Calculated properties

| formula | system | theory | remark | result |
|---|---|---|---|---|
| amorphous InGaZnO4 | In atom (neighbours O at 2.03, 2.10, 2.13, 2.24 and 2.25 Å; nearest metal Ga at 3.04 Å; 2.37 Å from the defect) at an O vacancy (charge +1; the missing O was bonded to 3 In and 1 Zn; nearest metals Zn at 1.8 Å, In at 2.2 Å, In at 2.4 Å, In at 2.5 Å and Zn at 3.0 Å) | HSE06 on r²SCAN geometries | a learned potential made the glass; this form is never the stable one in HSE06 | s-projected atomic spin population (PAW sphere) 0.004 electrons; p-projected spin density integrated over the atomic PAW sphere 0.003 electrons; d-orbital spin population in the atom's PAW sphere 0.003 electrons |
| amorphous SiO2 surface with OH at an areal density of 4.1 nm⁻² | N atom (in C11H24N3Zr; bonded to H, 2 C and Zr; donating an H bond to O) of reacted ZrCp(NMe2)3 (turned into C11H24N3Zr (with H from the slab, on O)), coverage 0.69 per nm² | r²SCAN ΔSCF on r²SCAN+rVV10 geometries | not checked against measurements; one small patch, and a learned potential made the glass; the surface is metastable, as it has a lower form; other products may be lower | nitrogen 1s binding energy minus that of nitrogen bonded to 2 carbon atoms and one zirconium atom in gaseous ZrCp(NMe2)3 1.87 eV; initial-state part of the N 1s shift (relative to N bonded to 2 C and Zr in gaseous ZrCp(NMe2)3) 1.77 eV; final-state (screening) part of the N 1s shift (relative to N bonded to 2 C and Zr in gaseous ZrCp(NMe2)3) 0.10 eV |